| compound | space group | case | theory | remark | result |
|---|---|---|---|---|---|
| tetragonal Ga6Y | #125 | (100)-oriented surface, top layer half a plane of YGa2, then 2 Ga | r2SCAN | - | tensile surface stress averaged over directions 0.3 N/m |
| luzonite-type Ga3InN4 | - | gallium vacancy | r2SCAN with HSE06 band edges | further charges may be stable | zero phonon line (electron capture at charge +3) 1.38 eV; relaxation energy (electron capture at charge +3) 0.50 eV; emission peak if radiative (electron capture at charge +3) 0.88 eV; emission width at 300 K (electron capture at charge +3) 0.47 eV |
| monoclinic H2NaO2P | #12 | - | r2SCAN+rVV10 | - | layer spacing in the crystal 4.69 Å; shortest contact between layers 2.44 Å |
| Al2Si2O7 | C2/c | Al on Si's site | r2SCAN with HSE06 band edges | - | emission width at 300 K (electron capture at charge 0) 0.77 eV |
| zinc-blende AlAs | #216 | diffusion of interstitial tantalum, net charge 0, unpaired electrons: 1 | r2SCAN | The search reached its limit of time before it had tried every likely hop, so a lower path is likelier than usual; If the spin changes on the way, to 3 unpaired electrons, the barrier in r2SCAN could be as low as 2.01 eV | migration barrier (in all three dimensions) 2.17 eV |
| rhombohedral GdSn4Ti6 | #166 | (0001)-oriented surface, top layer 3 Ti, then Sn | r2SCAN | - | work function 4.1 eV |
| InAlAs (In content 62.2%) | #216 | random alloy | r2SCAN+rVV10 | - | mixing energy 10.2 meV/atom; interaction parameter 0.087 eV per shared site; density 5.02 g/cm³; volume above Vegard's law -0.4 % |
| orthorhombic AlScSe5Sr2 | #36 | (100)-oriented surface, top layer half a plane of AlScSe5Sr2, then AlScSe5Sr2, from the bulk band edges | r2SCAN+rVV10 | - | ionization potential 5.2 eV |
| GaTeSe (Se content 63.6%) | #194 | random alloy | r2SCAN+rVV10 | - | mean nearest neighbour distances (Ga–Te) 2.64 Å; mean nearest neighbour distances (Ga–Se) 2.47 Å |
| monoclinic B5NdNiO10 | #14 | (010)-oriented surface, top layer half a plane of O, then 2 B (out of NiB2O2), O, BO (out of BO2), O (out of BO2), NiO2 (out of NiB2O2), O, half a plane of O, NdB2, O, O, O, O, NdB2, 2 O, O, NiB2O2, O, BO2 and BO2, from the bulk band edges | r2SCAN+U | 4f levels left out | electron affinity 3.4 eV |
| tetragonal Ga2Se4Zn | #111 | fluorine-on-selenium substitution | HSE06 | further charges may be stable | transition level above valence band (+1/-1) 1.81 eV; transition level below conduction band (+1/-1) 0.37 eV |
| orthorhombic TlHCO2 | #52 | nitrogen-on-oxygen substitution | r2SCAN with HSE06 band edges | - | unpaired electrons (charge +1) 0.00; unpaired electrons (charge 0) 1; unpaired electrons (charge -1) 0.00 |
| monoclinic O2Zr | #14 | magnesium-on-zirconium substitution next to a germanium-on-zirconium substitution | PBE0 | - | transition level above valence band (-2/-4) 4.40 eV |
| cubic CdMg3Te4 | #215 | tellurium-on-cadmium antisite defect | HSE06 | further charges may be stable | transition level above valence band (+2/+1) 0.44 eV; transition level below conduction band (+2/+1) 2.32 eV; transition level above valence band (+1/0) 0.77 eV; transition level below conduction band (+1/0) 1.99 eV; transition level above valence band (0/-2) 2.00 eV; transition level below conduction band (0/-2) 0.76 eV |
| trigonal Al2Pt2Zn | #164 | (0001)-oriented surface, top layer Al, then Pt | r2SCAN | - | surface energy 1.6 J/m² |
| wurtzite GaN | #186 | titanium-on-gallium substitution | r2SCAN with HSE06 band edges | further charges may be stable | transition level above valence band (+1/0) 2.91 eV; transition level below conduction band (+1/0) 0.29 eV |
| trigonal ScSiTe3 | #162 | nitrogen-on-tellurium substitution, in the growth that favours it most | r2SCAN+rVV10 with HSE06 band edges | - | formation energy with Fermi level at valence band top (charge 0) 3.00 eV; formation energy with Fermi level at valence band top (charge -1) 3.05 eV |
| GeS2 | I-42d | interstitial S | HSE06 | - | transition level above valence band (+2/0) 0.59 eV; transition level below conduction band (+2/0) 3.11 eV |
| rhombohedral Cd3Cl8Hg | #166 | native mercury interstitial | r2SCAN+rVV10 with HSE06 band edges | further charges may be stable | zero phonon line (hole capture at charge +1) 2.24 eV; relaxation energy (hole capture at charge +1) 0.60 eV; mean phonon energy (hole capture at charge +1) 26 meV; lower bound on the Huang Rhys factor (hole capture at charge +1) 23.0; classical barrier to nonradiative capture (hole capture at charge +1) 1.10 eV; emission peak if radiative (hole capture at charge +1) 1.63 eV |
| BaZr(BO3)2 | R-3 | Er on Ba's site | r2SCAN with HSE06 band edges | 4f levels left out | transition level above valence band (+1/0) 4.74 eV; transition level below conduction band (+1/0) 1.32 eV |
| cubic AsGa4Sb3 | #215 | native arsenic interstitial, in the growth that favours it most | r2SCAN+rVV10 with HSE06 band edges | - | formation energy with Fermi level in mid gap 2.93 eV |
| SrAs2O6 | P-31m | C on O's site | HSE06 | - | transition level above valence band (+1/0) 3.11 eV; transition level below conduction band (+1/0) 2.49 eV |
| monoclinic Nb2O3 | #15 | (110)-oriented surface, top layer O, then O and Nb | r2SCAN | - | tensile surface stress averaged over directions -0.3 N/m |
| monoclinic HgTe3Zn2 | #9 | aluminum-on-zinc substitution, site 4a at 0.0 0.42 0.0 | DD-RSH-CAM | - | transition level above valence band (+1/0) 1.79 eV; transition level below conduction band (+1/0) 0.00 eV |